Computed values

Q: What does DFT (LDA) give for CsLiO (space group No. 129)?
A: The effective mass of electrons is 0.53 mₑ.